DFT results

crystal	symmetry	theory	result
tetragonal CInSc2Ti	P4/mmm, tetragonal	r2SCAN	average QTAIM atomic volume of Sc 11.3 Å³; average QTAIM atomic volume of Ti 12.7 Å³; average QTAIM atomic volume of In 35.3 Å³; average QTAIM atomic volume of C 16.6 Å³
orthorhombic ClCu2H3O3	Pnma, orthorhombic	HSE06	calculated energy gap 3.71 eV